Simulation summary

Crystal, Symmetry, Theory, Result, measured
ZrTi3Se8, "Cmmm, #65", GGA-PBE, volume 24 Å³ per atom, -
FeSi-type OsSi, P213, HSE06@PBE, calculated smallest direct gap 0.981 eV, "band gap 0.34 eV (cubic FeSi type, 300 K)"